Calculated properties

ZrIrAs(10-10) surface (P-62m, no. 189), film thickness 11.4 Å
functional: DFT-PBEsol
surface energy: 1.99 J/m2